DFT results

Within AM05, a neutral Ti-on-Pt antisite (site 3 of 3) in Ti4CoPt3Si4 in Pm (24-atom cell, from the pure elements) (remark: doubtful: it includes the strain energy of another functional's geometry) is found to have a defect formation energy of 1.41 eV. A neutral V_{Y} center in Na2YScSe4 in P2/m (32-atom supercell, elemental reference states) was studied in r2SCAN meta-GGA, where its defect formation energy equals 9.03 eV. Within r2SCAN+D4, a neutral V_{Cd} center (site 5 of 6) in Cd6ZnS2Se5 in R3m (42-atom supercell, elemental reference states) (remark: doubtful: it includes the strain energy of another functional's geometry) is found to have a defect formation energy of 4.38 eV. Within r2SCAN+SOC, a neutral V_{Cu} center (site 1 of 7) in AuCu14Zn in Amm2 (48-atom supercell, elemental reference states) (remark: doubtful: it includes the strain energy of another functional's geometry) is found to have a defect formation energy of 1.22 eV. A neutral V_{C} center (site 1 of 2) in Hf6ZrC3N4 in C2/m (42-atom supercell, elemental reference states) was studied in r2SCAN+SOC (remark: doubtful: it includes the strain energy of another functional's geometry), where its defect formation energy equals 2.12 eV. Within MACE-MPA-0 (machine-learned potential), a neutral Pt_{Ir} center in BaPtIrGe2 in I-4m2 (25-atom supercell, elemental reference states) is found to have a defect formation energy of -0.39 eV. Within HSE06 hybrid DFT, a neutral V_{Ca} center (next to 2 Ag, 6 Ca and 6 Pd) in Ca6Pd5Ag in Cmmm (36-atom supercell, elemental reference states) (remark: doubtful: it includes the strain energy of another functional's geometry) is found to have a defect formation energy of 1.27 eV. Within TM, a neutral V_{Y} center in Y3PtAl3Si2 in P-62m (27-atom supercell, elemental reference states) (remark: doubtful: it includes the strain energy of another functional's geometry) is found to have a defect formation energy of 3.46 eV. Within HSE06 hybrid DFT, a neutral La vacancy (site 1 of 2) in BaLa5S8 in I-4 (28-atom cell, from the pure elements) (remark: doubtful: it includes the strain energy of another functional's geometry) is found to have a defect formation energy of 4.39 eV. Within BLYP, a neutral V_{K} center (site 2 of 2) in K2TlSbCl6 in R3 (30-atom supercell, elemental reference states) is found to have a defect formation energy of 4.77 eV. A neutral Se vacancy (next to 1 Pt and 2 Sn) in a sheet of SnPtS2Se2 (36-atom cell, from the pure elements) was studied in HSE06 hybrid DFT, where its defect formation energy equals 1.16 eV. A neutral V_{N} center (site 4 of 4) in YSc4AlN6 in P2/m (24-atom supercell, elemental reference states) was studied in r2SCAN meta-GGA, where its defect formation energy equals 4.27 eV. Within HSE06 hybrid DFT, a neutral Sb-on-Ga antisite in Ga2AlPSb2 in I-4m2 (30-atom cell, from the pure elements) (remark: doubtful: it includes the strain energy of another functional's geometry) is found to have a defect formation energy of 1.76 eV. A neutral Ga vacancy in AgGaGeSe4 in I-4 (56-atom cell, from the pure elements) was studied in r2SCAN meta-GGA, where its defect formation energy equals 3.62 eV. Within DFT (PBEsol), a neutral Zr vacancy in HfZrO4 in I41/a (24-atom cell, from the pure elements) (remark: doubtful) is found to have a defect formation energy of 16.66 eV. A neutral V_{Hf} center in ordered Hf0.5Zr0.5GeAs in P4mm (24-atom supercell, elemental reference states) was studied in DFT (PBEsol), where its defect formation energy equals 4.98 eV. A neutral V_{N} center (next to 1 Ge) in ordered Sn1.5Ge0.5SiN4 in R3m (28-atom supercell, elemental reference states) was studied in PET-OMat-S+D3(BJ) (machine-learned potential), where its defect formation energy equals 1.53 eV. Within MACE-MPA-0 (machine-learned potential), a neutral La_{Co} center in LaRuCoB2 in I-4m2 (25-atom supercell, elemental reference states) is found to have a defect formation energy of 4.40 eV. Within DFT (PBEsol), a neutral N_{i} center in Zr4NbCN4 in Cm (30-atom supercell, elemental reference states) is found to have a defect formation energy of 2.43 eV. Within DFT (PBEsol), a neutral V_{Al} center (site 3 of 3) in Al5N4P in I-4m2 (50-atom supercell, elemental reference states) is found to have a defect formation energy of 5.27 eV. Within SevenNet-l3i5 (machine-learned potential), a neutral Si vacancy in Zr2Cu2GeSiSb2 in P-4m2 (32-atom cell, from the pure elements) is found to have a defect formation energy of 1.41 eV. A neutral V_{Ti} center in CuTiO3 in P-1 (30-atom supercell, elemental reference states) was studied in r2SCAN+rVV10 (remark: doubtful: it includes the strain energy of another functional's geometry), where its defect formation energy equals 12.60 eV. Within DFT (PBEsol), a neutral V_{C} center in Sc4InGeC2 in P-6m2 (32-atom supercell, elemental reference states) is found to have a defect formation energy of 1.28 eV. A neutral V_{Ti} center (site 1 of 3) in Ti4CoCu3 in I4mm (32-atom supercell, elemental reference states) was studied in HSE06 hybrid DFT (remark: doubtful: it includes the strain energy of another functional's geometry), where its defect formation energy equals 3.76 eV.